Ga dangling bond (backed by three N) with added SH near the interface of Al2O3 on Al0.25Ga0.75N(0001), Al<sub>2</sub>O<sub>3</sub>/Al<sub>0.25</sub>Ga<sub>0.75</sub>N interface 1, gallium-polar (0001) orientation of the Al<sub>0.25</sub>Ga<sub>0.75</sub>N, 0.8 Å into the Al<sub>0.25</sub>Ga<sub>0.75</sub>N by TASK (remark: one site in one model; one charge is only metastable; the glass itself may hold the carrier; a lower structure may be missing; the passivant also bonds to other atoms; the passivant doesn't stay bonded at the defect; the defect moves or rebonds away from this site; a nearby site is lower; a lower state of another sort isn't counted; its depth differs with its charge; the same calculation in HSE06 missed its lab check) -> transition level above valence band of Al0.25Ga0.75N (+2/+1) -0.01 eV
planar-constrained hexagonal h-Zn<sub>0.67</sub>Mg<sub>0.33</sub>O doped with Sn on 4.17% of cation sites and charge-balanced by 4.17% cation vacancies, stress-free, Zn<sub>28</sub>Mg<sub>16</sub>Sn<sub>2</sub>O<sub>48</sub> SQS supercell, one configuration by r2SCAN+rVV10 -> mean Bader charge of Zn 1.30 e, mean Bader charge of Mg 1.74 e, mean Bader charge of Sn 2.45 e, mean Bader charge of O -1.44 e
bare a-InGaZnO<sub>4</sub>, surface O atom (bonded to 3 Zn, and to Hf of the adsorbate; 1.6 Å below the adsorbate-free surface's top heavy atom) beside the adsorbed product of the step Hf(NMe2)3* → Hf(NMe2)2* + NMe2* (earlier: Hf(NMe2)4 dissociates at its bond to NMe2), surface coverage 0.86 nm⁻² by r2SCAN on r2SCAN+rVV10 geometries (remark: one small patch, and a learned potential made the glass; the product may have lower forms) -> Bader charge of O (ground state) -1.30 e, Bader charge of O (with the core hole, counting its charge) -0.81 e
F-terminated Ge(100)-(2×1) (one F per dimer atom), etch step (*Ge)2GeF2 + H2O(g) → (*Ge)GeF2(OH) + *GeH (H2O breaking the Ge-Ge back bond; once the site has reacted with 1 F2), 1.28 nm² surface cell by HSE06-D3(BJ)//r2SCAN+rVV10 (remark: not checked against measurements) -> adsorption energy before reaction (negative if bound) -0.67 eV, reaction energy (from the separated reactants to the product) 0.21 eV, reaction energy (from the separated reactants to the product, at the best site found) 0.15 eV
a shorted capacitor of tetragonal (P42/nmc) HfO2 (100) between N-ended TiN(111) electrodes, 8 cation planes thick, clamped to the polar phase's lattice, pseudocubic indices, fourfold axis in the plane along the polar phase's long axis, rock-salt TiN strained to fit the film, abrupt single-domain model by PBEsol with a finer k-mesh on r2SCAN+rVV10 geometries (remark: the same calculation in HSE06 missed its lab check; an electrode reconstructed) -> electron barrier (mean of both interfaces) 1.67 eV, hole barrier (mean of both interfaces) 2.80 eV
pristine m-HfO<sub>2</sub>(-111) surface, band of the Hf-F stretch of F bonded to Hf and Mo (mixed with the symmetric Mo-F stretch of F bonded to Hf and Mo; the highest in wavenumber of 3 such; one mode per cell) at the reacting site after the step MoF6 → MoF5* + F*, cell area 1.3 nm² by rev-vdW-DF2 (remark: such values missed their lab check in r2SCAN+rVV10; other bonds also changed, which the equation doesn't show; the product may have lower forms) -> harmonic wavenumber 498 cm-1
Si, point defect Te<sub>Si</sub>, charge q = 0, n<sub>def</sub> = 1×10²⁰ cm⁻³ by PBEsol (partly with r2SCAN force constants) + T-matrix and Boltzmann transport (remark: the same calculation in r2SCAN missed its lab check; rough, as its electronic state depends on the k-points; sensitive to a small gap between the defect's levels) -> mean phonon-defect scattering rate from the mass change alone (1 THz) 0.51 ns⁻¹, mean phonon-defect scattering rate from the mass change alone (1.5 THz) 4.0 ns⁻¹, mean phonon-defect scattering rate from the mass change alone (2 THz) 30 ns⁻¹, mean phonon-defect scattering rate from the mass change alone (3 THz) 140 ns⁻¹, mean phonon-defect scattering rate from the mass change alone (4 THz) 53 ns⁻¹, mean phonon-defect scattering rate from the mass change alone (6 THz) 52 ns⁻¹
amorphous In-Ga-Zn oxide (In:Ga:Zn = 5:1:6), Zn atom (bonded to 4 O; 2.86 Å from the defect) at an O vacancy holding one H (charge +1; as H on metal; the missing O was bonded to 2 In and 2 Zn; nearest metals In at 1.8 Å, In at 2.1 Å, Zn at 2.4 Å, Zn at 2.7 Å and Zn at 2.9 Å) by DFT (r2SCAN) (remark: not checked against measurements; a learned potential made the glass; includes a lasting rearrangement of the glass; without the cell's charged background, about 0.2 eV higher per unit of positive charge; with the core hole its sign may differ) -> initial-state Zn 1s binding-energy shift (relative to its element's mean in the defect-free film) -0.12 eV, initial-state Zn 1s binding-energy shift (relative to the same atom without the defect) -0.09 eV